Calculated properties

At the ωB97M(2) with measured sublimation enthalpies level, the reaction 1/2 [Cu(Me-amd)]2(g) → Cu(s) + 1/2 HMe-amd(g) + 1/2 CH3NC(CH3)NCH2(g) (HMe-amd: N,N'-dimethylacetamidine, Me-amd: N,N'-dimethylacetamidinate) (remark: the same calculation in ωB97M-V missed its lab check) shows a heat of reaction at 298 K (ΔH) of 0.44 eV.

According to CCSD(T) with measured sublimation enthalpies and rev-vdW-DF2's formation energy of the solid, the reaction of 5 Mo(CO)₆(g) with 6 SiH₃Cl(g) to give Mo₅Si₃(s), 3 SiCl₂(g), 30 CO(g) and 9 H₂(g) has a heat of reaction at 298 K (ΔH) of 13.36 eV.

At the ωB97M-V with measured sublimation enthalpies and rev-vdW-DF2's formation energy of the solid level, the reaction 2 Ru(Me-amd)2(CO)2(g) + 3/2 Si2H6(g) → Ru2Si3(s) + 4 CH3NCCH2(g) + 4 HCN(g) + 4 CO(g) + 21/2 H2(g) (Me-amd: N,N'-dimethylacetamidinate) (remark: this method missed its lab check) shows a heat of reaction at 298 K (ΔH) of 9.89 eV.

According to ωB97M(2) with measured sublimation enthalpies, the reaction Pt(PF3)4(g) + 2 O2(g) → Pt(s) + 4 POF3(g) (remark: the same calculation in ωB97M-V missed its lab check) has a heat of reaction at 298 K (ΔH) of -9.91 eV.

According to ωB97M-V with measured sublimation enthalpies, the reaction Ni(tmeda)Cl2(g) + CH3CH(CH3)OH(g) → Ni(s) + tmeda(g) + CH3C(CH3)O(g) + 2 HCl(g) (tmeda: tetramethylethylenediamine) (remark: this method missed its lab check) has a heat of reaction at 298 K (ΔH) of 1.77 eV.

According to ωB97M(2) with measured sublimation enthalpies and rev-vdW-DF2's formation energy of the solid, the reaction Co(CO)3(NO)(g) + 2 SiCl4(g) + 5 H2(g) → CoSi2(s) + 3 CO(g) + 1/2 N2(g) + 8 HCl(g) + H2O(g) (remark: the same calculation in ωB97M-V missed its lab check) has a heat of reaction at 298 K (ΔH) of 5.34 eV.

At the ωB97M-V with measured sublimation enthalpies and rev-vdW-DF2's formation energy of the solid level, the reaction 9 Cu(acac)2(g) + 22 Al(CH3)3(g) → Cu9Al4(s) + 18 Al(acac)(CH3)2(g) + 30 CH3(g) (acac: acetylacetonate) (remark: this method missed its lab check) shows a heat of reaction at 298 K (ΔH) of 3.53 eV.

According to ωB97M-V with measured sublimation enthalpies, the reaction 3 WOF4(g) + 3/2 CH3CH2I(g) → W(s) + 2 WF6(g) + 3 CO(g) + 3 H2(g) + 3/2 HI(g) (remark: this method missed its lab check) has a heat of reaction at 298 K (ΔH) of 4.86 eV.

At the ωB97M-V with measured sublimation enthalpies level, the deposition of solid Rh from Rh(CH₂CHCH₂)₃ vapor and 3/4 equiv of gaseous (CH₃)₃CNH₂ with 45/16 CH₃C(CH₂)CH₃ and 3/4 HCN as gaseous byproducts (remark: this method missed its lab check) shows a heat of reaction at 298 K (ΔH) of -1.58 eV.

At the ωB97M(2) with measured sublimation enthalpies and rev-vdW-DF2's formation energy of the solid level, the reaction Ti(CH3)2Cp2(g) + 10 SiH2Cl2(g) → TiSi(s) + CpH(g) + 2 SiHCl3(g) + 7 SiCl2(g) + 7 CH4(g) (remark: the same calculation in ωB97M-V missed its lab check) shows a heat of reaction at 298 K (ΔH) of 4.02 eV.

According to CCSD(T) with measured sublimation enthalpies and rev-vdW-DF2's formation energy of the solid, the reaction Mo(N(CH3)2)4(g) + 4 Si2Cl6(g) → MoSi2(s) + 6 SiCl4(g) + 4 CH3NCH2(g) + 2 H2(g) has a heat of reaction at 298 K (ΔH) of -0.44 eV.

According to ωB97M-V with measured sublimation enthalpies and rev-vdW-DF2's formation energy of the solid, the reaction ScCp2Cl(g) + 5/2 SiH2Cl2(g) → ScSi(s) + 3/2 SiCl4(g) + 2 CpH(g) + 3/2 H2(g) (remark: this method missed its lab check) has a heat of reaction at 298 K (ΔH) of 1.65 eV.